Computed values

compound	space group	functional	result
tetragonal IrOs<sub>2</sub>Zr<sub>6</sub>(1 0 9)	I4/mmm, tetragonal	r2SCAN	E<sub>vac</sub> − E<sub>F</sub> 4.17 eV
rhombohedral Ga<sub>2</sub>C<sub>3</sub>N<sub>6</sub>(01-12)	R-3c, rhombohedral	r2SCAN	E<sub>surf</sub> 0.41 J m-2